Calculated properties

crystal & space group & case & functional & remark & result \\
\hline
CdSnO3 & Pnma & - & SevenNet-0 (machine-learned potential) & - & volume per atom 12.7 Å³/atom \\
MnRuP$_2$(001) slab & No. 11 & 6.0 Å thin film & PBE & doubtful: it includes the strain energy of another functional's geometry & E$_{surf}$ 2.05 J m-2 \\